NiCuSi [P21/m] / r2SCAN / heat of formation -0.23 eV atom⁻¹
tetragonal Pt₂AcSi₂ [P4/nmm, #129] / r2SCAN / heat of formation -1.11 eV atom⁻¹
rhombohedral IrAg₆Br₁₂ [R-3, #148] / r²SCAN+rVV10 / heat of formation -0.35 eV atom⁻¹
rhombohedral NbBiRa₂O₆ [R-3, #148] / r2SCAN / heat of formation -2.64 eV atom⁻¹
C5H7N11O6 [P-1] / r²SCAN+rVV10 / heat of formation -0.06 eV atom⁻¹
rhombohedral V₆BaK₄O₁₈ [R3c, #161] / r2SCAN / heat of formation -2.63 eV atom⁻¹
orthorhombic AlCrGe [F222, #22] / r2SCAN / heat of formation 0.00 eV atom⁻¹
RbTlGeI4 [I4mm] / r²SCAN+rVV10 / heat of formation -0.78 eV atom⁻¹
monoclinic ScCa₂TlBr₈ [P2/m, #10] / r²SCAN+rVV10 / heat of formation -1.90 eV atom⁻¹
orthorhombic MnTiZr [Imma, #74] / r2SCAN / heat of formation -0.08 eV atom⁻¹
TaWCr2 [Fm-3m] / r2SCAN / heat of formation 0.09 eV atom⁻¹
rhombohedral NiLa₂Sr [R3m, #160] / r2SCAN / heat of formation -0.09 eV atom⁻¹
tetragonal SrK₈Te₆ [I-42m, #121] / r²SCAN+rVV10 / heat of formation -1.26 eV atom⁻¹
tetragonal ZnPt₂Y₃ [P4/mmm, #123] / r2SCAN / heat of formation -0.99 eV atom⁻¹
rhombohedral CoOHF [R3m, #160] / r²SCAN+U+rVV10 / heat of formation -1.62 eV atom⁻¹
orthorhombic Sc₅SbSe₄ [Immm, #71] / r2SCAN / heat of formation -1.66 eV atom⁻¹
monoclinic Cu₂C₅NH₄SBr [Pc, #7] / r2SCAN / heat of formation -0.06 eV atom⁻¹
monoclinic C₂H₃ON₅ [P2₁/m, #11] / r²SCAN+rVV10 / heat of formation -0.16 eV atom⁻¹
monoclinic WBr₂Cl₂ [C2/m, #12] / r²SCAN+U+rVV10 / heat of formation -0.76 eV atom⁻¹
hexagonal Ga₃HfSc₅ [P6₃/mcm, #193] / r2SCAN / heat of formation -0.50 eV atom⁻¹
cubic LaH₂ / r2SCAN / heat of formation -0.74 eV atom⁻¹; vs measured: formation enthalpy -49.6 kcal/mol, or -0.717 eV/atom (dissociation pressure)
rhombohedral Zn₁₇MnSc [R3m, #160] / r2SCAN / heat of formation -0.09 eV atom⁻¹
hexagonal Al₃Ni₂Ca [P6/mmm, #191] / r2SCAN / heat of formation -0.54 eV atom⁻¹
trigonal Rb₂SnP₂O₈ [P-3, #147] / r2SCAN / heat of formation -2.35 eV atom⁻¹